1. CuTa4Ge [I422]: PBEsol with spin–orbit coupling ρ(300 K) 42 uOhm cm
2. GaCa6N5 [P6_3/mcm], electron carriers: HSE06 with spin–orbit coupling S at carrier concentration 1e+18 cm⁻³ and T = 600 K -461 μV K⁻¹, S at carrier concentration 1e+19 cm⁻³ and T = 600 K -267 μV K⁻¹, S at carrier concentration 1e+20 cm⁻³ and T = 600 K -106 μV K⁻¹
3. C2H4AgN5O5 [Cc]: r2SCAN+rVV10 and r2SCAN ν of the strongest IR band 1708 cm^-1, intensity of the strongest infrared line 1895 km/mol, total intensity of the IR-active modes 9917 km/mol, frequency of the highest polar LO mode 3460 cm^-1
4. MgNiO3 [R-3], at 600 K: r2SCAN+U cubic anharmonicity of the forces at classical thermal amplitudes as a percentage of the harmonic term 17, four-phonon share of heat-carrying phonon scattering in per cent 7, percentage contribution of tunneling to thermal conductivity 4